DFT results

When F on O's site next to interstitial F in monoclinic ZrO2 (P21/c) (charge -1, spin 1/2, on the O site with 3 Zr at a mean 2.09 Å, about C1 symmetry, nucleus: O with 4 Zr at 2.13 to 2.30 Å, 2.3 Å from the atom with the most spin) is calculated with PBEsol on HSE06 geometries, the isotropic ¹⁷O hyperfine constant A_iso is -0.91 MHz, the electron–nuclear dipolar coupling constant T for ¹⁷O (A∥ = A_iso + 2T) is -3.10 MHz, the ¹⁷O quadrupole coupling constant is -0.85 MHz and the spin-up minus spin-down electron count in the atom's Voronoi cell is 0.033 electrons.